tetragonal BeCd2ZnTe4 in I-4, no. 82 by DFT (PBEsol) → long-wavelength refractive index (mean over directions) 2.941
trigonal ordered Mg0.5Zn0.5Se in P3m1, no. 156 by DFT (PBEsol) → long-wavelength refractive index (mean over directions) 2.444